Simulation summary

otherwise clean Si(001)-2×1, reaction AsH* → As* + H* (decomposition of an adsorbed fragment; the group's H moves to a surface Si atom that is two bonds from its site) bridging the two atoms of one dimer (Si and Si), 2.36 nm² cell / RPBE//r²SCAN+rVV10 (remark: r2SCAN+rVV10 missed its lab check on barriers; a spin crossing wasn't calculated; its electronic state is in doubt; the path was followed in a higher electronic state) / reverse barrier: 0.84 eV
H/Ge(001)-(2×1), H-covered everywhere but the reaction site, reaction Ge2H6(g) → GeH3* + GeH3* (dissociative adsorption; GeH3 goes to the Sn atom and GeH3 to the Ge atom) at the two atoms of one dimer (bare Ge and bare Sn), in-plane supercell area 2.56 nm² / r²SCAN+rVV10 (remark: this method missed its lab check on barriers; a lower path may exist; other bonds change too; the product isn't quite the equation's) / reverse barrier: 1.05 eV
O-vacancy defect near the interface of an amorphous ZrO$_{2}$ film on amorphous SiO$_{2}$, 2.0 Å into the amorphous ZrO2 from interface 1, total charge +1, reaction: H in the O vacancy → the vacancy + H on a nearby anion / r2SCAN meta-GGA (remark: one path at one site in one model; the products have a lower arrangement; not checked against measurements) / reverse barrier: 0.34 eV / reaction energy, ΔE: 2.41 eV
chlorinated rutile TiO$_{2}$(110) surface with 2.6 terminal and 2.6 bridging Cl atoms per nm², etch step *TiCl2 + *O + HF(g) + H2O(g) → *TiCl2-F + *O-H + H2O(g) (HF splitting its H-F bond over TiCl2 and O, with H2O as the proton's relay), initial-state bond distances from one Ti at the site: 1.83, 1.84, 1.96 and 2.01 Å to O, 2.47 and 2.50 Å to Cl, surface cell of 1.15 nm² / rev-vdW-DF2//r²SCAN+rVV10 (remark: not checked against measurements; a barrierless path may exist; a higher saddle may lie on the way; includes the strain of a crowded layer; other bonds change too; sensitive to the slab's thickness; the barrier may be largely the molecule's release from another site; the product isn't quite the equation's; the saddle covers only a later part of the step; the saddle covers only part of the step) / transition-state energy relative to the adsorbed products: 0.19 eV
hydroxylated m-HfO$_{2}$($\bar{1}$11) with 2.3 terminal and 2.3 bridging OH/nm², etch step *Hf + *OH + HF(g) → *Hf-F + H2O(g) (HF turning OH into H2O), 1.31 nm² slab cell / HSE06-D3(BJ)//r²SCAN+rVV10 (remark: not checked against measurements; a barrierless path may exist; a higher saddle may lie on the way; a lower path may exist; the saddle covers only a later part of the step; the saddle covers only part of the step) / transition-state energy relative to the adsorbed products: 0.04 eV
silicon dangling bond with back bonds to two oxygen atoms and one silicon atom near the interface of SiO$_{2}$ with Si$_{0.75}$Ge$_{0.25}$(110) strained to match the silicon lattice, 1.4 Å into the amorphous SiO2 from interface 1, total charge 0, reaction: Si-H + H2O → Si-OH + H2 / r2SCAN meta-GGA (remark: one path at one site in one model; the products have a lower arrangement; not checked against measurements) / reverse barrier: 1.73 eV / reaction energy, ΔE: -0.08 eV
β-Si3N4(0001) with 6.0 NH2 and 6.0 NH per nm², etch step (*N)2(*NH)Si(NH2) + HBr(g) → (*N)2(*NH)SiBr + NH3(g) (HBr replacing NH2), 1.50 nm² cell / RPBE//r²SCAN+rVV10 (remark: r2SCAN+rVV10 missed its lab check on barriers; a higher saddle may lie on the way; the saddle covers only a later part of the step; the saddle covers only part of the step) / transition-state energy relative to the adsorbed products: 1.65 eV
germanium dangling bond with two Ge neighbors and one O neighbor, near the interface between Ge(001) and GeO$_{2}$, 0.9 Å into the Ge from interface 1, total charge 0, reaction: Ge-H + H2O → Ge-OH + H2 / HISS (remark: one path at one site in one model; an end point may not be fully relaxed; more than one step, with one saddle converged; the products have a lower arrangement; not checked against measurements) / reverse barrier: 0.74 eV